{"formula": "O-deficient perovskite BaZrO3 with 1 O-site vacancy and 2 O-site N per 8 f.u.", "case": "Pm-symmetry configuration, lowest in energy of those found, stress σ = 0", "xc": "r2SCAN+rVV10", "remark": "not checked against measurements", "VBM N fraction": 0.49, "VBM O fraction": 0.39, "VBM Zr fraction": 0.08, "Zr character of the CBM": 0.44, "O character of the CBM": 0.27, "Ba character of the CBM": 0.18}